First-principles data

r²SCAN+rVV10 predicts that an I atom (bonded to Si) of intact adsorbed SiH2I2 on bare Si0.5Ge0.5(100), with buckled dimers (p(2×2)) (coverage 0.82 per nm²) (remark: one random arrangement of the alloy; at best metastable, as a reacted form is lower) has a d_I-Si of 2.43 Å and a height z (z = 0 at the top heavy atom of the adsorbate-free surface) of 3.6 Å.